{"formula": "the reaction CH3NC(CH3)NC* + O* → CH2NC(CH3)NC* + OH* on Ru(0001)", "xc": "optB88-vdW//rev-vdW-DF2", "remark": "the same calculation in rev-vdW-DF2 missed its lab check", "activation barrier from the separately adsorbed reactants [eV]": 1.43}
{"formula": "the reaction Mo(N(CH3)2)* + O* → Mo(CH3NCH2)* + OH* on Mo(111)", "xc": "r²SCAN+rVV10//rev-vdW-DF2", "remark": "the same calculation in rev-vdW-DF2 missed its lab check", "activation barrier from the separately adsorbed reactants [eV]": 1.11}